DFT results

crystal, symmetry, case, theory, result
SrPdZnGa2, I-4m2, -, DFT (PBEsol), volume 19.7 A^3/atom
SnBi11Se9O12, Amm2, -, DFT (r2SCAN), a 8.363 angstrom; lattice constant b 11.54 angstrom; lattice parameter c 13.86 angstrom
Pt5Au4, I4/mmm, "(100) face, 8.5 Å film", DFT (PBEsol), calculated electronic band gap 0.00 eV
Pb7S5Se2, C2/m, "gold-on-lead substitution (site 4 of 4), 1 in 21", DFT (r2SCAN), a 7.403 angstrom; lattice constant b 4.257 angstrom; lattice parameter c 24.33 angstrom; mean dopant-site bond length (CN = 6) 2.957 angstrom; volumetric strain based on volume per atom -0.626 %